First-principles data

rigid-ion Morse (force field) run on TiAl2MnO6 (R3), -1% (0001) biaxial strain (remark: not the ground state) finished: mean atomic volume = 9.5 Å³ per atom
DFT (r2SCAN) run on Ni2Rh4Ti2B (I4/mmm) finished: mean atomic volume = 12.6 Å³ per atom